Calculated properties

hexagonal W<sub>4</sub>VC<sub>5</sub> (P-6m2, No. 187)
functional: PET-OMat-S (machine-learned potential)
compression modulus: 358 GPa

monoclinic AuAsS<sub>2</sub> (Pm, No. 6)
functional: rev-vdW-DF2
compression modulus: 24 GPa

Ti4Mo3Rh (Pmmm)
functional: GGA-PBEsol
compression modulus: 195 GPa

tetragonal Mg<sub>2</sub>YZn<sub>3</sub> (P4/mmm, No. 123)
functional: PET-MAD-S 1.6 (machine-learned potential)
compression modulus: 56 GPa

Hf2AlC (R-3m)
functional: PET-OMAD-S (machine-learned potential)
compression modulus: 123 GPa

AgSc2In (Pmmm)
functional: HSE
compression modulus: 80 GPa

monoclinic Ca<sub>2</sub>AuGa<sub>3</sub> (Cm, No. 8)
functional: GGA-PBEsol
compression modulus: 64 GPa

TiAlC2 (P4/mmm)
functional: HSE
compression modulus: 235 GPa

monoclinic NiPd<sub>5</sub>Ag<sub>2</sub> (P2/m, No. 10)
functional: PET-OMat-S (machine-learned potential)
compression modulus: 144 GPa

trigonal Ni<sub>2</sub>AgCuIn<sub>2</sub> (P3m1, No. 156)
functional: HSE
compression modulus: 118 GPa

Sn5Pb4Si3 (P3m1)
functional: PET-MAD-S 1.6 (machine-learned potential)
compression modulus: 42 GPa

trigonal MgYAg<sub>2</sub>Si<sub>2</sub> (P-3m1, No. 164)
functional: GGA-PBEsol
compression modulus: 92 GPa

tetragonal TiIrCu<sub>2</sub> (P4/mmm, No. 123)
functional: GGA-PBEsol
compression modulus: 209 GPa

L12 Pd<sub>3</sub>Sn (Pm-3m, No. 221)
functional: GGA-PBEsol
compression modulus: 179 GPa

hexagonal TiPtIn (P6<sub>3</sub>/mmc, No. 194)
functional: HSE
compression modulus: 160 GPa

hexagonal NaGeAs (P6<sub>3</sub>mc, No. 186)
functional: PET-OMat-S (machine-learned potential)
compression modulus: 33 GPa

orthorhombic WGe<sub>3</sub>O<sub>8</sub> (Immm, No. 71)
functional: PET-OMAD-S (machine-learned potential)
compression modulus: 198 GPa

CsKCa2P2 (P4mm)
functional: PET-OMAD-S+D3(BJ) (machine-learned potential)
compression modulus: 27 GPa

In5PAs4 (Imm2)
functional: GGA-PBEsol
compression modulus: 58 GPa

Zr2NTe (P63/mmc)
functional: GGA-PBEsol
compression modulus: 151 GPa

tetragonal MnSi<sub>2</sub> (P4/mmm, No. 123)
functional: LDA
compression modulus: 196 GPa

Au2InAl3 (P-4m2)
functional: GGA-PBEsol
compression modulus: 105 GPa

orthorhombic InGaAlSb<sub>3</sub> (Cmc2<sub>1</sub>, No. 36)
functional: GGA-PBEsol
compression modulus: 49 GPa

tetragonal Ta<sub>3</sub>W<sub>2</sub>Ru (P4/mmm, No. 123)
functional: SevenNet-l3i5 (machine-learned potential)
compression modulus: 236 GPa

rhombohedral Ti<sub>6</sub>GaO (R-3, No. 148)
functional: GGA-PBEsol
compression modulus: 140 GPa

Cu2CaSnSSe3 (Cm)
functional: MACE-MPA-0 (machine-learned potential)
compression modulus: 46 GPa

tetragonal As<sub>2</sub>CuO<sub>4</sub> (P4/ncc, No. 130)
functional: SevenNet-0 (machine-learned potential)
remark: not the ground state
compression modulus: 53 GPa

hexagonal V<sub>2</sub>W<sub>3</sub>C<sub>2</sub>N<sub>3</sub> (P-6m2, No. 187)
functional: MACE-MPA-0 (machine-learned potential)
compression modulus: 393 GPa

monoclinic AlGaS<sub>3</sub> (Cc, No. 9)
functional: BEEF-vdW
compression modulus: 33 GPa

ScInN2 (P4/nmm)
functional: LDA
compression modulus: 210 GPa

Al4P3Bi (R3m)
functional: GGA-PBEsol
compression modulus: 70 GPa

hexagonal Ti<sub>2</sub>PtPdIn<sub>2</sub> (P-6m2, No. 187)
functional: MACE-MPA-0 (machine-learned potential)
compression modulus: 119 GPa